Calculated properties

Within r2SCAN+rVV10 on rescaled rev-vdW-DF2 geometries, Cu in place of one Al atom 5.7 Å below the Al-terminated NiAl(100) surface (remark: the same calculation in rev-vdW-DF2 missed its lab check on pure metals; the clean slab may be magnetic) is found to have a Cu-for-Al substitution energy vs. solid copper and aluminum of 1.20 eV.